Compound & Symmetry & System & Functional & Remark & Result \\
\hline
wurtzite ZnO & - & diffusion of interstitial gold, charge state +1 & RPA+ on HSE06's orbitals & this method missed its lab check & ΔEm for three-dimensional migration 1.10 eV \\
InP & F-43m & O migration by the interstitial mechanism, zinc-blende, charge 0 & DFT-r2SCAN & - & ΔEm for 3D migration 2.27 eV \\
zinc-blende ZnS & - & diffusion of interstitial manganese, charge state +2, unpaired electrons: 5 & CCSD(T) embedded in RPA+ & this method missed its lab check & ΔEm for three-dimensional migration 0.90 eV \\
zinc-blende GaP & - & diffusion of the S_P-V_P complex, charge state +2 & DFT-HSE06 & The guest and the vacancy have formal charges of one sign, so they may repel, and be kept together only by the definition & ΔEm for 3D migration 2.67 eV; highest saddle-point energy for solute jumps 2.08 eV \\
rutile GeO2 & - & diffusion of interstitial antimony, charge state +3 & DFT-r2SCAN & - & ΔEm for 3D migration 2.68 eV \\
orthorhombic BaCuScS3 & #63 & diffusion of interstitial copper, ion charge: 1, path: the easiest & HSE06 on a learned potential's paths & - & barrier height for migration 0.40 eV \\
Ca3Ni8Cu & R-3m & Ni migration by the interstitial mechanism, path: the easiest & r2SCAN on a learned potential's paths & - & barrier height for migration 0.52 eV \\
orthorhombic YF3 & - & diffusion of interstitial copper, charge state +1 & DFT-r2SCAN & this method missed its lab check & migration energy barrier in the [0 1 0] direction 0.71 eV \\
bulk 2H-WSe2 & - & diffusion of interstitial germanium, charge state 0, unpaired electrons: 2 & DFT-HSE06 & r2SCAN's barrier changed by -0.14 eV from the smaller supercell to the larger, so it may not be converged in the cell's size; If the spin changes on the way, to 0 unpaired electrons, the barrier in r2SCAN could be as low as 0.63 eV; If the spin changes on the way, to 0 unpaired electrons, the barrier in HSE06 could be as low as 0.56 eV & migration energy for two-dimensional diffusion in the (0 0 1) plane 0.74 eV \\
rock-salt SrS & - & strontium vacancy diffusion, charge state -2 & DFT-r2SCAN & not checked against measurements & migration barrier for a nearest-neighbor hop of 4.27 Å 1.91 eV \\
rutile SnO2 & - & diffusion of interstitial cobalt, charge state +2, unpaired electrons: 3 & DFT-r2SCAN & this method missed its lab check & migration energy barrier in the [0 0 1] direction 0.22 eV \\
MgO & - & Au migration by the interstitial mechanism, rock-salt, charge +1 & CCSD(T) embedded in RPA+ & this method missed its lab check & ΔEm for three-dimensional migration 0.37 eV \\
bulk 2H-WS2 & - & diffusion of interstitial boron, charge state -1 & RPA+ on HSE06's orbitals & The program warned of gap_may_close; this method missed its lab check & barrier height for (0 0 1) in-plane migration 1.48 eV \\
SnO & - & F migration by the interstitial mechanism, tetragonal, charge -1 & DFT-r2SCAN & this method missed its lab check & barrier height for (0 0 1) in-plane migration 0.17 eV \\
ZrO2 & - & F migration by the vacancy mechanism, tetragonal, on O's site, paired with a vacancy of O, charge +1 & RPA+ on HSE06's orbitals & At the highest saddle the closed shell isn't the lowest electronic state; The program warned of excitonic_instability and gap_may_close; this method missed its lab check & barrier height for (0 0 1) in-plane migration 1.81 eV \\
rock-salt TiN & - & diffusion of the Sn_Ti-V_Ti complex & DFT-r2SCAN & - & ΔEm for 3D migration 3.81 eV; highest saddle-point energy for solute jumps 2.48 eV \\